DFT results

formula; space group; system; theory; remark; result
Al5Sb3Se3; Pmm2, #25; -; r²SCAN+D4; -; electron effective mass m* 0.26 m0
Pt3AgSi6; R-3m; -; r2SCAN; -; atomic volume 17 Å³/atom
SnAg4Sr; F-43m, #216; -; r2SCAN; -; "arithmetic mean of the Voigt and Reuss shear moduli 30.15 GPa; E_VRH 79.16 GPa; C11 101.9 GPa; C12 54.62 GPa; C44 35.50 GPa"
Pd8Ta; I4/mmm, #139; -; SCAN; doubtful: it includes the strain energy of another functional's geometry; formation energy from the elements -0.3 eV/atom
In3Nb4; I4/mmm, #139; -; PET-OMat-S (machine-learned potential); -; bulk modulus K 110 GPa
anti-NiAs-type NbN; -; at 1.5 GPa, starting from the NiAs-type structure; WC; doubtful: it includes the strain energy of another functional's geometry; H − H(P63/mmc) -35.02 meV per atom
Ga5AlN5As; P3m1, #156; -; r²SCAN+rVV10; -; "lattice parameter along the a axis 3.282 Å; unit-cell edge length c 16.48 Å; theoretical density 5.622 g/cc; average nearest-neighbor distance 1.974 Å; shortest Al–neighbor distance in the first coordination shell 1.869 Å; longest center-to-vertex distance in the Al coordination polyhedron 1.869 Å"
Pd3Co3Fe; Imm2, #44; -; MACE-MPA-0 (machine-learned potential); -; atomic volume 13 Å³/atom
L12 Ni3Ti; -; -; TPSS; -; average band velocity magnitude at E_F 1.893 10⁵ m/s
Al4Nb2Sc; I4/mmm, #139; -; optB88-vdW; -; atomic volume 18 Å³/atom
C2H8ZnN2O4Te2; P21/c, #14; at a pressure of 8 GPa; rVV10; -; atomic volume 11 Å³/atom
HgCd4S5; R-3m, #166; -; vdW-DF; -; calculated energy band gap 0.0 eV